Calculated properties

With TASK on r2SCAN geometries, we obtain for GaN:Sn (P63mc, [Sn] = 2.7×10²¹ cm⁻³, 6.25% of N sites) (periodic array of neutral dopants, at the undoped r2SCAN lattice, no spin-orbit coupling) (remark: not checked against measurements) a calculated Δ(E$_C$ − E$_V$) on doping for the host-like band edges of -0.023 eV.
With ωB97M-V//ωB97X-D3(BJ), we obtain for the gas-phase dissociative electron attachment e⁻ + ZrF4(NCMe) → ZrF3(NCMe)⁻ + F (NCMe: acetonitrile) (remark: not checked against measurements) a minimum energy thermochemically required for the reaction at 0 K of 4.22 eV.
Calculations on a Ga atom (with a share of the trapped electrons; neighbours O at 1.87, 2.08 and 2.11 Å; nearest metal In at 2.96 Å; 3.32 Å from the defect) at an O vacancy holding one H (charge -1; as H on metal; the missing O was bonded to 3 In and 1 Ga; nearest metals Ga at 1.9 Å, In at 2.4 Å, In at 2.6 Å, In at 2.7 Å and In at 3.1 Å) in non-crystalline In-Ga oxide of metal composition In:Ga = 1:1 with r2SCAN ΔSCF (remark: not checked against measurements; a learned potential made the glass; it may ionize in a larger cell; metals trap two of the electrons, and in HSE06 such forms are almost never as stable as charge +1; includes a lasting rearrangement of the glass; without the cell's charged background, about 0.2 eV higher per unit of positive charge) yield a ΔE$_B$(Ga 2p) with respect to the pristine-film Ga average of -0.75 eV.
Calculations on the Ir$_{i}$ defect in 4H-SiC (4H polytype, charge +2, spin 1/2, about Cs symmetry, nucleus: Si with 4 C at 1.77 to 2.05 Å and 1 Ir at 2.20 Å, 2.2 Å from the atom with the most spin, mean of 2 alike) with DFT-HSE06 (remark: this charge is never the stable one; sensitive to the k-mesh; the isotropic part lacks core polarization) yield an isotropic part of the ²⁹Si hyperfine tensor of -0.10 MHz and an anisotropic HF interaction constant b for ²⁹Si (defined by A∥ = a + 2b) of -6.80 MHz.
With r2SCAN+rVV10, we obtain for a surface O atom (bonded to 3 Hf, and to Ga of the adsorbate; 1.7 Å below the adsorbate-free surface's top heavy atom) beside the adsorbed product of the step O-H* + O-Ga(OH)2* → (O)2Ga(OH)* + H2O (earlier: GaMe3 binds at O-H and loses Me as CH4, then H2O replaces the grafted group's Me with OH, releasing CH4 (twice)) on hydroxylated monoclinic HfO2(-111), with 2.3 terminal OH and 2.3 bridging OH per nm² (coverage 0.76 per nm²) (remark: the product may have lower forms) a distance from O to its nearest bonded Hf neighbour of 2.15 angstrom, a maximum O–Hf bond length of 2.20 angstrom and an oxygen–gallium bond distance to the adsorbate of 2.09 angstrom.
With binary-encounter-Bethe (BEB) theory on G0W0 levels//ωB97X-D3(BJ), we obtain for gaseous YH(OMe)2 (name: hydridodimethoxoyttrium) (remark: not checked against measurements) an electron-impact total ionization cross section (TICS) at 70 eV of 15.3 Å², an electron-impact total ionization cross section (TICS) at 100 eV of 14.9 Å², an electron-impact total ionization cross section (TICS) at 200 eV of 12.0 Å², an electron-impact total ionization cross section (TICS) at 500 eV of 7.15 Å² and an electron-impact total ionization cross section (TICS) at 1000 eV of 4.36 Å².
Calculations on CoAl intermetallic (space group Pm$\bar{3}$m) (in tension along [100], other stresses relaxed) with DFT-r2SCAN (remark: run without spin, though a magnetic state lies lower at the highest stress; past the first instability in r2SCAN) yield a minimum Co–Co distance at maximum stress among atoms that are neighbors in the unstrained crystal of 2.5 angstrom, a longest Co–Co bond length at peak stress (bonds as defined in the unstrained crystal) of 4.58 angstrom, a minimum Al–Al distance at maximum stress among atoms that are neighbors in the unstrained crystal of 2.5 angstrom, a longest Al–Al bond length at peak stress (bonds as defined in the unstrained crystal) of 4.58 angstrom, a shortest Co–Al bond length at peak stress among bonds present in the unstrained crystal of 2.89 angstrom and a longest Co-Al distance at maximum stress among pairs that are neighbours in the undeformed lattice of 2.89 angstrom.
With LAK with a full core hole on r2SCAN geometries, we obtain for an O atom (neighbours Ga at 1.82 Å (which has 4 O), Zn at 1.94 Å (4 O), Zn at 2.10 Å (5 O)) in non-crystalline In–Ga–Zn oxide with [In]:[Ga]:[Zn] = 5:1:3 (defect-free, quenched sample 5, 1 eV broadening, energy scale calibrated to ZnO's measured peak) (remark: such values missed their lab check; a learned potential made the glass) an E$_{onset}$ (O K-edge, σ = 0.25 Mb) of 531.63 eV, a center of mass of the O K-edge XAS spectrum between 528 and 548 eV of 538.24 eV, an O K-edge NEXAFS peak position (1st of 2) of 535.0 eV and an E$_{peak}$ (O K-edge XAS, 2nd of 2 peaks) of 537.4 eV.
Calculations on rutile-type TiO$_2$ with 2 substitutional Sc on the Ti sublattice and 1 vacancy on the O sublattice per 24-formula-unit cell (lowest arrangement found, stress-free, space group P1, the ideal rutile cell's axes a ≤ b, single domain at 0 K and fixed strain) with DFT (LDA) (remark: the same calculation in r2SCAN+rVV10 missed its lab check; the cell is polar, so this may be a frozen ferroelectric's response; undoped rutile TiO2 comes out much too soft) yield a smallest principal static dielectric constant ε$_s$,min of 104, an intermediate principal static relative permittivity of 202 and a largest principal static dielectric constant of 307.
Calculations on an O atom (bonded to C, and to Ti of the surface; one of 2 alike) of intact adsorbed Mo(CO)6 on bare anatase TiO2(101) (coverage 0.86 per nm²) with r2SCAN ΔSCF on r2SCAN+rVV10 geometries (remark: not checked against measurements) yield a core-level O 1s binding-energy shift relative to O bonded to C in gaseous hexacarbonylmolybdenum of -0.31 eV, an initial-state part of the O 1s shift (relative to O bonded to C in gaseous hexacarbonylmolybdenum) of 0.75 eV and a final-state (screening) part of the O 1s shift (relative to O bonded to C in gaseous hexacarbonylmolybdenum) of -1.06 eV.
Calculations on a surface Ru atom (bonded to 6 Al and 4 Ru, and to C of the adsorbate; 0.1 Å above the adsorbate-free surface's top heavy atom; one of 4 alike) beside intact adsorbed MgCp2 on pristine RuAl(110) (coverage 1.00 per nm²) with RPBE ΔSCF on r2SCAN+rVV10 geometries (remark: its lab check passed, but had no case like this; partly dissociated, with a bond stretched by over 18%; its calibration, in a metal, may not carry over; at best metastable, as a reacted form is lower) yield a Ru 3d5/2 core-level binding energy relative to E$_F$ (calibrated against one experimental peak) of 278.66 eV.
With r2SCAN ΔSCF on r2SCAN+rVV10 geometries, we obtain for a C atom (in C2H5Zn; bonded to 3 H and C) of the adsorbed product of the step ZnEt2 → ZnEt* + Et* on bare Ag(111) (coverage 0.87 per nm²) (remark: not checked against measurements; the product may have lower forms; a charge-transfer final state, so the main line may lie higher) a C 1s core-level shift vs. C bonded to 3 H and C in gaseous DEZ (adsorbate-free surface work function added) of -1.47 eV and a final-state (screening) part of the C 1s shift (relative to C bonded to 3 H and C in gaseous ZnEt2, after adding the adsorbate-free surface's work function) of -1.80 eV.
Calculations on boron-site vanadium in Al$_7$BN$_8$ (space group Cm) (an ordered alloy) with DD-RSH-CAM (remark: less sure for a partly filled d or f shell; this method missed its lab check) yield a (+/2+) level relative to the valence band maximum of 1.10 eV, a (+/2+) level's depth below the conduction band minimum of 4.79 eV, a (0/+) level relative to the valence band maximum of 1.92 eV, a (0/+) level's depth below the conduction band minimum of 3.98 eV, a (-/0) level relative to the valence band maximum of 4.50 eV and a (-/0) level's depth below the conduction band minimum of 1.39 eV.
Calculations on polar orthorhombic (Pca21) ZrO2 with N on 1.56% of the anion sites and F on 1.56% of the anion sites (stress-free, Zr32O62NF cell, uniform polarization reversal with the polar and spacer layers swapping roles) with DFT-r2SCAN (remark: the same calculation in r2SCAN+rVV10 missed its lab check; real films switch at far lower fields) yield an intrinsic switching field from the maximum slope of the energy path, forward of 11.1 MV/cm and an ideal coercive field from the steepest point of the switching energy profile, backward of 7.7 MV/cm.
Calculations on rutile GeO$_2$ (P42/mnm) with F/(F+O) = 3.12% (2.2×10²¹ cm⁻³) (periodic array of neutral dopants, at the undoped r2SCAN lattice, no spin-orbit coupling) with TASK on r2SCAN geometries (remark: not checked against measurements) yield a doped-to-undoped band velocity ratio at the Fermi surface, corrected for supercell band folding of 1, a Bloch spectral weight of the unfolded band at the Fermi level E$_F$ of 97 %, a F contribution to the band at the Fermi level of 1.3 % and a pre-doping band weight on the replaced atom at E$_F$ of 1.4 %.
With PBEsol on rescaled r2SCAN geometries, we obtain for a free-standing 0.66 nm thick (100) film of TaN (space group Fm-3m) (3 atomic layers) (remark: not checked against measurements) an E − E$_{bulk}$ per atom at 0 K of 0.313 eV atom⁻¹ and an energy relative to bulk, normalised to the nominal surface area (T = 0 K) of 1.57 J m⁻².